Simulation summary

- TaSnTiSe6, sheet: WC density of states within about 0.2 eV of the Fermi energy 0.214 states/eV per atom
- Ru5Nb3MoTi (space group Pm), +3% axial strain along [100] at fixed cross-section: DFT (PBE) density of states within about 0.2 eV of the Fermi energy 0.751 states/eV per atom, strain-induced change in total energy 14.89 meV per atom, tension-positive uniaxial stress 9.770 GPa
- ZnPtCa2 (space group Amm2), +1.6% [010] uniaxial strain: LAK density of states within about 0.2 eV of the Fermi energy 0.515 states/eV per atom, average Fermi velocity 5.255 10⁵ m/s
- Co2NiRu (space group P4/mmm): WC density of states within about 0.2 eV of the Fermi energy 1.379 states/eV per atom, average Fermi velocity 2.764 10⁵ m/s, near-E_F spin polarization 5.87 %, maximum site-projected spin moment 1.241 Bohr magnetons
- Co3Pd3In2Bi2 (space group Pmm2): PBE+rVV10L density of states within about 0.2 eV of the Fermi energy 0.726 states/eV per atom, near-E_F spin polarization -24.63 %, maximum site-projected spin moment 1.319 Bohr magnetons
- HfZr3CN3 (space group Amm2), -1.2% uniaxial strain along [001]: DFT (PBEsol) density of states within about 0.2 eV of the Fermi energy 0.262 states/eV per atom, strain-induced change in total energy 3.076 meV per atom, tension-positive uniaxial stress -7.015 GPa
- ordered Ta0.6Nb0.4C (space group C2/m), +2% [010] uniaxial strain: vdW-DF density of states within about 0.2 eV of the Fermi energy 0.338 states/eV per atom
- SnCdLi2 (space group Fm-3m): DFT (PBEsol) density of states within about 0.2 eV of the Fermi energy 0.327 states/eV per atom
- VTi2C2N (space group I4mm): SCAN density of states within about 0.2 eV of the Fermi energy 0.406 states/eV per atom
- In3PSb2 (space group P3m1), fixed In3AsSb2 cell: DFT (PBEsol) density of states within about 0.2 eV of the Fermi energy 0.060 states/eV per atom
- PtNa4O4 (space group I4/m): r2SCAN meta-GGA density of states within about 0.2 eV of the Fermi energy 1.042 states/eV per atom
- Ga2NP (space group P-6m2), on the lattice of Al2NP: PBE+D3(BJ) (remark: doubtful: it relaxed to a cell whose proportions differ from the given one's by over 8%) density of states within about 0.2 eV of the Fermi energy 0.055 states/eV per atom